{"formula": "Ir self-diffusion along the Σ7 (321)[-111] symmetric tilt grain boundary in fcc Ir", "xc": "DFT-r2SCAN", "remark": "this method missed its lab check", "Em^vac along [-111] for Ir [eV]": 0.64, "Em^vac along [1-45] for Ir [eV]": 1.27, "activation energy for Ir self-interstitial migration along [-111] [eV]": 1.32, "activation energy for Ir self-interstitial migration along [1-45] [eV]": 1.72}